Computed values

methylated amorphous SiO2 (a model of SiOCH), with 2.8 Si-CH3 and 1.4 OH per nm², reaction C-H* + RuO4 → C-(RuO4·H)* at a full inhibitor layer of bis(dimethylamino)dimethylsilane (bound by SiMe2(NMe2)2 + H* → SiC4H12N* + C2H7N; 0.7 per nm²), 1.45 nm² cell, gas at 10 Pa by transition-state theory on optB88-vdW//r2SCAN+rVV10 (remark: not checked against measurements; one patch of a glass that a learned potential made; the slab may have a lower form; with estimated vibrations) → common logarithm of the forward reaction rate coefficient (per second, from the adsorbed state) at 250 °C -0.8
melt-quenched amorphous InGaZnO₄ (quench rate 270 K/ps), In atom (bonded to 6 O at 2.12 to 2.38 Å), quenched structure 6, no defects by DFT-r2SCAN (remark: such values missed their lab check, which had only other elements; a learned potential made the glass) → C_Q (e²qQ/h) of ¹¹⁵In -222 MHz, quadrupolar asymmetry parameter ηQ 0.69
gadolinium–germanium co-doped tetragonal HfO₂ (P42/nmc), on 12.5% and 6.25% of cation sites respectively, with 3.12% of O sites vacant as compensation, zero stress, one Hf₂₆Gd₄Ge₂O₆₂ special quasirandom structure (SQS) by r2SCAN+rVV10 (remark: the tetragonal cell is distorted, and is tetragonal only on average) → average QTAIM atomic charge of Gd 2.22 e, average QTAIM atomic charge of Hf 2.73 e, average QTAIM atomic charge of Ge 2.50 e, average QTAIM atomic charge of O -1.37 e
Co (P63/mmc), cleavage through a sheet of Cu on Co sites in the (0001) plane, 4.78 Cu per nm² or 1 per 4 primitive cells of the plane, neutral cell, cut between atomic planes 1.98 Å apart by DFT-PBEsol → decohesion energy without relaxation at a separation of 2.2 Å beyond the equilibrium interplanar spacing 4.520 J m-2, decohesion energy for complete rigid separation 4.856 J m-2
ferroelectric orthorhombic HfO₂, W at an interstitial site (Wᵢ) by r2SCAN with HSE06 band edges (remark: a lower state may be missing; a further charge may be stable) → highest thermodynamically stable charge state 6 e, lowest value of q among the stable charge states 0.00 e
amorphous Al₂O₃ with 7.2×10¹⁴ OH/cm², reaction O-H* + WF6 → O-WF5* + HF at a full inhibitor layer of aniline (bound by aniline + OH* → C6H6N* + H2O; 4.5 per nm²), 1.11 nm² supercell by r2SCAN+rVV10 (remark: an unconfirmed saddle; one patch of a glass that a learned potential made; the slab has a lower form) → H–F distance of the forming or breaking bond in the activated complex 1.09 Å, W–O distance of the forming or breaking bond in the activated complex 2.24 Å, O–H distance of the forming or breaking bond in the activated complex 1.35 Å, W–F distance of the forming or breaking bond in the activated complex 2.28 Å
bare W(110), reaction HfCp(NMe2)3 → C11H22HfN3* + H* (by C-H scission; HfCp(NMe2)3 = (cyclopentadienyl)tris(dimethylamido)hafnium) at a full inhibitor layer of 2,2,6,6-tetramethyl-3,5-heptanedione (enol) (bound by Hthd → C11H19O2* + ½ H2; 1.3 per nm²), 1.48 nm² cell by rev-vdW-DF2//r2SCAN+rVV10 (remark: not checked against measurements; a product has no bond to the surface, and might desorb) → reaction energy before product desorption, relative to the separated reactants 0.13 eV
gaseous SiEtF3, name: ethyltrifluorosilane by ωB97M-V//ωB97X-D3(BJ) (remark: the ion is at best metastable) → silicon 3p content of the orbital containing the added electron in the relaxed negative ion 40 %, silicon 3s content of the orbital containing the added electron in the relaxed negative ion 24 %, fluorine 2p content of the orbital containing the added electron in the relaxed negative ion 17 %, proportion of the additional electron's orbital in the relaxed negative ion not described by the free atoms' occupied shells 10 %, RMS radius of the excess-electron orbital in the relaxed anion 1.9 Å
wurtzite AlN with Zn on 16.7% of the cation sites and Si on 16.7% of the cation sites, (0001) film at +1% biaxial strain, one quasi-random Al32Zn8Si8N48 cell, single domain by r2SCAN+rVV10 (remark: not checked against measurements) → elastic tensor component C11 368 GPa, elastic tensor component C12 122 GPa, elastic tensor component C13 104 GPa, elastic tensor component C33 363 GPa, elastic tensor component C44 113 GPa
an isolated pair of neutral Xe and Ba atoms, lowest electronic state found, positive if the Ba end is positive by scalar-relativistic r2SCAN → μ at 0.8 Å separation 0.24 D, μ at 0.9 Å separation 0.50 D, μ at 1 Å separation 0.82 D, μ at 1.1 Å separation 1.34 D, μ at 1.2 Å separation 1.42 D, μ at 1.3 Å separation 1.24 D
α-In₂Se₃ bilayer whose upper layer (4-fold side up) shifts laterally from BaCcB to CbAaC over an AbBcA lower layer (4-fold side down), εxx = εyy = -2%, atomic planes listed from the bottom, A/B/C for anions and a/b/c for cations by DFT (LDA) (remark: not checked against measurements; a layer's own planes slip at some shifts, so it may keep its form only by symmetry) → lattice constant (fixed at the monolayer value under this strain) 3.902 Å, electrostatic potential step change (top − bottom, in vacuum) -70.3 mV, switchable vertical polarization in 2D (half the absolute difference in areal dipole density between the two states) 0.311 pC/m, interlayer shear strength 364 MPa
a-GaZnO (Ga:Zn = 1:2), O atom (bonded to 2 Ga and 2 Zn; 3.04 Å from the defect) at an O vacancy (charge 0; the missing O was bonded to 2 Ga and 2 Zn; nearest metals Ga at 1.6 Å, Ga at 1.7 Å, Zn at 2.6 Å, Zn at 2.8 Å and Zn at 3.3 Å) by DFT-r2SCAN (remark: not checked against measurements; a learned potential made the glass; includes a lasting rearrangement of the glass; with the core hole its sign may differ) → initial-state O 1s core-level binding energy shift relative to the O average in the defect-free film 0.29 eV, initial-state O 1s core-level binding energy shift relative to the same atom in the defect-free structure -0.35 eV
an isolated pair of neutral Sr and Ta atoms, lowest electronic state found, spin-unrestricted by scalar-relativistic r2SCAN → twice the total spin projection (2S_z) at 1.4 Å 3, twice the total spin projection (2S_z) at 1.5 Å 3, twice the total spin projection (2S_z) at 1.6 Å 3, twice the total spin projection (2S_z) at 1.8 Å 5, twice the total spin projection (2S_z) at 2 Å 5, twice the total spin projection (2S_z) at 2.2 Å 5
zinc-blende InP (F-43m), As on P's site, neutral by DFT-PBEsol → distance between As and its 4 nearest In neighbours 2.62 Å, radial force constant kr between As and each of its 4 nearest In neighbours 5.8 eV/Å²
GaMe3 adsorbed on Si(100)-(2×1), with one H on each dimer atom, intact molecule, surface coverage 0.85 nm^-2 by ωB97M-V//r2SCAN+rVV10 (remark: not checked against measurements; at best metastable, as a reacted form is lower in r2SCAN+rVV10) → electronic adsorption energy ΔE_ads, exothermic negative -0.52 eV
amorphous mixed oxide of indium, gallium and zinc in the atomic proportions 2:1:3, O atom (bonded to 1 In, 1 Ga and 2 Zn; 2.83 Å from the defect) at an O vacancy (charge 0; the missing O was bonded to 1 In, 2 Ga and 1 Zn; nearest metals Ga at 1.5 Å, In at 1.9 Å, Zn at 2.0 Å, Ga at 2.4 Å and In at 3.2 Å) by DFT-r2SCAN (remark: such values missed their lab check; a learned potential made the glass) → ¹⁷O NMR quadrupolar coupling parameter C_Q 1.98 MHz, quadrupolar asymmetry parameter ηQ 0.45
HCO adsorbed on Ni-terminated δ-Ni₂Si(100) (axes b < a < c) by RPBE//rev-vdW-DF2 (remark: the same calculation in rev-vdW-DF2 missed its lab check) → formation energy taking CH₄(g), H₂O(g) and H₂(g) as reference states 2.00 eV
breakdown of Al(CH₃)₃F already adsorbed on molybdenum (111) into Al(CH₃)₂F* and CH₃* by rev-vdW-DF2 (remark: this method puts whole depositions too far uphill) → reaction energy relative to isolated adsorbed species, without coadsorbate interactions -1.69 eV
third transition state in the aqueous cleavage of the Ge-O bond of Ge(OH)3-OSi(OH)3 (a cluster model of SiGe's oxide) by HCl, 3 further explicit waters, etchant at 1 mol/L, its parts already together, associative path; at this point: Ge-O breaks by ωB97M-V/SMD//B3LYP-D4 → Ge–O(leaving group) Wiberg bond index 0.15, IAO partial charge of the central Ge 1.61 e, net atomic charge of the leaving O from IAO population analysis -0.89 e
aqueous cleavage of the Ti-N bond of Ti(NH2)3-NHTi(NH2)3 (a cluster model of a nitrogen-rich nitride of Ti) by HCl, extra explicit H2O: 3, etchant: 1 mol/L, preassociated, pathway: direct, no adduct by B3LYP-D4/C-PCM (remark: this method missed its lab check; the metal has fewer neighbors than in many solids, so may react far more easily than its film; the metal may hold too few waters; ωB97M-V's barriers on metals are below measured ones; forms with a further bridge, which can be much lower, were left out) → Gibbs energy change at 25 °C on going from the structure at the foot of the ωB97M-V barrier to the one at its top 41.4 kJ mol⁻¹
wurtzite GaN (P63mc), interstitial Cu, in its lowest form at each charge by DFT-HSE06 (remark: not checked against measurements) → relaxation volume ΔV_rel of the +1 charge state, Fermi energy at the valence band edge 10.9 Å^3, Ω_rel for q = +1 with EF at the conduction-band minimum 17.0 Å^3, rate of change of the formation energy with equibiaxial tensile strain in (001), charge +1, Fermi level at the top of the valence band -239 meV/%, strain sensitivity of the charged-state formation energy at the VBM, q = +1, uniaxial tensile stress along [100], signed per unit tensile strain -81 meV/%
NaSn2As2 (R-3m), r2SCAN structure by DFT-r2SCAN (remark: without dispersion, so weakly bound layers or chains may lie too far apart) → vF (Fermi-surface average) 5.11 ×10⁵ m/s
V-phase Sc₂AlSi₂, r2SCAN lattice parameters and atomic positions by HSE06 + Boltzmann transport with a constant mean free path (remark: not checked against measurements) → [ρ(B) − ρ(0)]/ρ(0) (orbital, B ⊥ J, mean of three axes, Bλ = 100 T nm) 1.7 %, [ρ(B) − ρ(0)]/ρ(0) (orbital, B ⊥ J, mean of three axes, Bλ = 1000 T nm) 28 %, longitudinal orbital magnetoresistance Δρ/ρ at Bℓ = 100 T nm, averaged over three axes 1.0 %, longitudinal orbital magnetoresistance Δρ/ρ at Bℓ = 1000 T nm, averaged over three axes 19 %
a-GaZnO (Ga:Zn = 2:1), Ga atom (bonded to 4 O; 3.83 Å from the defect) at an O vacancy (charge +2; the missing O was bonded to 3 Ga; nearest metals Ga at 2.2 Å, Ga at 2.2 Å, Ga at 2.8 Å, Ga at 3.3 Å and Zn at 3.4 Å) by DFT-r2SCAN (remark: such values missed their lab check; a learned potential made the glass; includes a lasting rearrangement of the glass) → gallium-71 quadrupolar coupling C_Q -10.4 MHz, quadrupolar asymmetry parameter ηQ 0.78
the gas-phase dissociative ionization e⁻ + Rh(MeCp)(C4H6) → Rh(MeCp)⁺ + 1,3-C4H6 + 2 e⁻, ligand: butadiene by ωB97M-V//ωB97X-D3(BJ) (remark: not checked against measurements) → thermochemical threshold at 0 K 9.44 eV
a-InGaO (In:Ga = 1:1), O atom (bonded to 1 In and 2 Ga at 1.86 to 2.07 Å), quenched structure 1, no defects by HSE06 on r2SCAN geometries (remark: such values missed their lab check; a learned potential made the glass) → ¹⁷O NMR quadrupolar coupling parameter C_Q 5.94 MHz
Cu₂O(100) surface bearing 5.6 bridging OH groups per nm², representing the native oxide of copper, reaction Ru(EtCp)(dmpd) → C14H19Ru* + H* (by C-H scission; Ru(EtCp)(dmpd) = (2,4-dimethylpentadienyl)(ethylcyclopentadienyl)ruthenium), 1.43 nm² supercell by r2SCAN+rVV10 → Bader net atomic charge of the reacting Cu at the saddle point 0.55 e, Bader net atomic charge of the reacting O at the saddle point -1.18 e, Bader net atomic charge of the reacting C at the saddle point -0.43 e, Bader net atomic charge of the reacting H at the saddle point 0.41 e
Na–Al pair (neutral atoms, isolated), lowest electronic state found, relative to the separated-atom limit by scalar-relativistic r2SCAN (remark: not checked against measurements) → two-body interaction energy at 2.4 Å separation -0.221 eV, two-body interaction energy at 2.6 Å separation -0.547 eV
V_O near the nitrided SiO₂/polar-face 4H-SiC interface, in a-SiO₂ at a distance of 1.5 Å from interface 2, where the 4H-SiC (0001̄) C face meets nitrided SiO₂, at a position bonded to 2 Si by TASK (remark: one site in one model; the same calculation in HSE06 missed its lab check) → E(+2/0) − EV in terms of the 4H-SiC valence band edge 0.36 eV
orthorhombic Ta₃N₅, Ni at an interstitial site (Niᵢ) by G0W0 from r2SCAN + r2SCAN relaxation energies (remark: a lower state may be missing; less sure for a partly filled d or f shell; not converged with the cell's size; not checked against measurements) → ε(1+/0) − Ev 1.69 eV
Fd-3m Si_(1−x)As_x with x = 0.781% (3.9×10²⁰ substitutional As atoms per cm³), periodic dopants in the neutral charge state, lattice vectors of the r2SCAN-relaxed undoped host, spin-orbit effects omitted by HSE06 on r2SCAN geometries (remark: not checked against measurements) → doping-induced valence band edge shift (aligned at the host cores) -0.024 eV, fraction of spectral weight preserved at the valence band edge 99 %, VBM weight on As 0.7 %, conduction-band shift ΔEc relative to the undoped crystal, aligned at the host cores -0.048 eV, band-unfolding weight of the CBM state 96 %, projection of the CBM state onto As 2.7 %
the aqueous cleavage of the Si-N bond of Si(OPO(OH)2)(OH)2-NHSiH3 (a cluster model of nitride in phosphoric acid) by H3PO4, 3 further explicit waters, etchant at 1 mol/L, associative path by r2SCAN-D4/SMD//B3LYP-D4 (remark: this method missed its lab check; ωB97M-V's Si-N barriers are far below those from measured etch rates) → Gibbs free energy of activation ΔG‡ at 25 °C for the greatest climb from the reactants or any previously reached minimum 25.4 kJ mol⁻¹, log10 of the pseudo-first-order Eyring rate constant per bond in s⁻¹ at 25 °C and 1 mol/L etchant 8.3